First-principles data

Calculations on Li5PTe (#123) with DFT-r2SCAN yield a mean electron effective mass of 0.41 electron masses.
With DFT-PBEsol, we obtain for GeKMg3P4Rb (#3) a mean electron effective mass of 0.42 electron masses.
With DFT-PBEsol, we obtain for Mg2Se5Zn3 (#119) a mean electron effective mass of 0.13 electron masses.
Calculations on GeMgSe2 (#164) with DFT-PBEsol yield a mean electron effective mass of 0.15 electron masses.